DFT results

formula; space group; measured; functional; result
tetragonal yttrium silver selenide (YAgSe2); No. 113; YAgSe2 (orthorhombic, AgErSe2 type, P212121): density = 5.79 g/cm³ (X-ray density); PBEsol; "density 6.273 g/cm³; mean distance to the nearest neighbour 2.716 Å; lattice constant a 6.624 Å; lattice constant c 4.280 Å; mean distance from the Y site to its 6 nearest neighbours 2.845 Å"
tetragonal intermetallic Ag4Ga; No. 121; -; r2SCAN; "density 8.942 g/cm³; mean distance to the nearest neighbour 2.575 Å; lattice constant a 5.538 Å; lattice constant c 6.069 Å; mean distance from the Ag site to its 11 nearest neighbours 2.952 Å"
Rh7Ni2; P-31m; -; r2SCAN; "density 11.70 g/cm³; mean distance to the nearest neighbour 2.622 Å; lattice constant a 4.600 Å; lattice constant c 6.485 Å; mean distance from the Rh site to its 12 nearest neighbours 2.657 Å"
Pt3Cu4Sn; C2/m; -; r2SCAN; "density 14.09 g/cm³; mean distance to the nearest neighbour 2.639 Å; lattice constant a 8.501 Å; lattice constant b 3.886 Å; lattice constant c 7.644 Å; β of the conventional cell 116.5 °"
cubic chromium iridium germanide (CrIr2Ge); No. 225; -; PBEsol; "density 15.24 g/cm³; mean distance to the nearest neighbour 2.621 Å; lattice constant a 6.053 Å; mean distance from the Cr site to its 8 nearest neighbours 2.621 Å"
trigonal Ge5Si10C; No. 156; -; r2SCAN; "density 3.454 g/cm³; mean distance to the nearest neighbour 2.293 Å; lattice constant a 3.803 Å; lattice constant c 25.18 Å; mean distance from the Ge site to its 4 nearest neighbours 2.365 Å"
monoclinic intermetallic Au3Cu7; No. 12; -; r2SCAN; "density 12.87 g/cm³; mean distance to the nearest neighbour 2.611 Å; lattice constant a 13.63 Å; lattice constant b 3.763 Å; lattice constant c 5.334 Å; β of the conventional cell 102.2 °"
C11b HfPd2; -; a = 3.399, c = 8.658 Å (MoSi2 type); r2SCAN; "density 12.91 g/cm³; mean distance to the nearest neighbour 2.782 Å; lattice constant a 3.398 Å; lattice constant c 8.723 Å; mean distance from the Hf site to its 12 nearest neighbours 2.914 Å"
orthorhombic iron cobalt oxide (FeCoO4); No. 44; -; PBEsol; "density 5.796 g/cm³; mean distance to the nearest neighbour 1.827 Å; lattice constant a 6.010 Å; lattice constant b 6.032 Å; lattice constant c 5.651 Å; mean distance from the Co site to its 6 nearest neighbours 1.842 Å"
cubic intermetallic HfFe4Zr; No. 216; -; r2SCAN; "density 9.286 g/cm³; mean distance to the nearest neighbour 2.639 Å; lattice constant a 7.065 Å; mean distance from the Zr site to its 16 nearest neighbours 2.962 Å"
monoclinic Rb2Ge2Se5; No. 14; Rb2Ge2Se5 (phase not stated): density = 4.04 g/cm³ (calculated from X-ray cell); HSE06; "density 3.597 g/cm³; mean distance to the nearest neighbour 2.571 Å; lattice constant a 10.35 Å; lattice constant b 10.33 Å; lattice constant c 24.62 Å; β of the conventional cell 93.90 °"
Zr2IrCo; R-3m; -; PBEsol; "density 10.81 g/cm³; mean distance to the nearest neighbour 2.785 Å; lattice constant a 4.548 Å; lattice constant c 11.16 Å; mean distance from the Zr site to its 8 nearest neighbours 2.787 Å"
rock salt yttrium monotelluride; -; a = 6.095 Å (NaCl type); r2SCAN; "density 6.138 g/cm³; mean distance to the nearest neighbour 3.082 Å; lattice constant a 6.165 Å; mean distance from the Te site to its 6 nearest neighbours 3.082 Å"
tetragonal intermetallic CrPd12Sn3; No. 123; -; PBEsol; "density 11.42 g/cm³; mean distance to the nearest neighbour 2.764 Å; lattice constant a 3.954 Å; lattice constant c 15.67 Å; mean distance from the Pd site to its 12 nearest neighbours 2.788 Å"
tetragonal intermetallic WNi4Pd2Zn; No. 115; -; r2SCAN; "density 11.57 g/cm³; mean distance to the nearest neighbour 2.576 Å; lattice constant a 3.675 Å; lattice constant c 7.405 Å; mean distance from the W site to its 12 nearest neighbours 2.593 Å"
monoclinic intermetallic Sr2MgGa3; No. 8; -; r2SCAN; "density 4.481 g/cm³; mean distance to the nearest neighbour 2.901 Å; lattice constant a 11.24 Å; lattice constant b 4.711 Å; lattice constant c 7.866 Å; β of the conventional cell 133.3 °"